rev-vdW-DF2 predicts that the loss of one O atom from adsorbed COOH to the Ru(101̄5) surface, leaving COH* and O* (remark: this method missed its lab check) has a forward activation barrier from the adsorbed reactant of 0.97 eV.
RPBE//rev-vdW-DF2 gives the loss of one H atom from adsorbed H₂O to the Mo(321) surface, leaving OH* and H* a forward activation barrier from the adsorbed reactant of 0.54 eV and a transition-state energy referenced to the vapour-phase reactant of 0.07 eV.